{"formula": "CrFe3", "sg": "Pm-3n, no. 223", "xc": "PET-OMat-S (machine-learned potential)", "longitudinal speed of sound in a polycrystal [km/s]": 6.651, "transverse speed of sound in a polycrystal [km/s]": 3.515, "elastic Debye temperature [K]": 515.1}
{"formula": "NaLiPb2Cl6", "sg": "R3, no. 146", "xc": "MACE-MPA-0 (machine-learned potential)", "shear modulus (Hill average) [GPa]": 7.43, "Young's modulus (Hill average) [GPa]": 19.54, "elastic constant C11 [GPa]": 28.51, "elastic constant C12 [GPa]": 16.16, "elastic constant C13 [GPa]": 12.04, "elastic constant C33 [GPa]": 23.36}
{"formula": "GaAl4As2Sb3", "sg": "I-4m2, no. 119", "xc": "AK13", "hole mass (harmonic mean over directions) [m_e]": 0.265}
{"formula": "RbBr3", "sg": "R-3m, no. 166", "case": "keeping the KBr3 lattice", "xc": "DFT-r2SCAN", "elastic constant C11 [GPa]": 10.70, "elastic constant C12 [GPa]": 13.74, "elastic constant C13 [GPa]": 15.08, "elastic constant C33 [GPa]": 24.83, "elastic constant C44 [GPa]": -2.29}
{"formula": "PbSi7C3Ge5", "sg": "R3m, no. 160", "case": "pressure: 12 GPa", "xc": "GFN1-xTB (tight binding)", "density of states within about 0.4 eV of the Fermi level [states/eV per atom]": 0.115}
{"formula": "CH3N3O2Se", "sg": "P-1, no. 2", "case": "(010) biaxial strain, ε = +0.8%", "xc": "PET-MAD-S 1.6+D3(BJ) (machine-learned potential)", "volume [Å³/atom]": 12}
{"formula": "La2PbI2", "sg": "R-3m", "case": "-0.5% biaxial strain in the (001) plane", "xc": "HSE06+D3", "volume [Å³/atom]": 41}
{"formula": "U2Cu2In", "sg": "P4/mbm, no. 127", "xc": "DFT (LDA)", "remark": "not the ground state", "formation energy [eV/atom]": 0.4}